DFT results

With SevenNet-l3i5 (machine-learned potential), we obtain for MnPtNi$_6$ intermetallic (space group P4/mmm, no. 123) a shear modulus (Hill average) of 73.44 GPa, a Young's modulus (Hill average) of 195.1 GPa, an elastic constant C11 of 251.6 GPa, an elastic constant C12 of 162.4 GPa, an elastic constant C13 of 158.5 GPa and an elastic constant C33 of 244.8 GPa.

Calculations on Al$_4$P$_3$N (space group Amm2, no. 38) with GFN1-xTB (tight binding) yield a bulk modulus of 72 GPa.

Calculations on InAlPAs (space group Pmm2) with revPBE+D3(BJ) yield a volume of 23.7 Å³/atom.

Calculations on strontium ruthenium tantalum oxide (Sr$_2$RuTaO$_6$) (space group P4/mmm, no. 123) with WC yield a density of states within about 0.2 eV of the Fermi level of 0.288 states/eV per atom, a spin polarisation near the Fermi level of -25.82 % and a largest spin moment on one atom of 0.730 μB.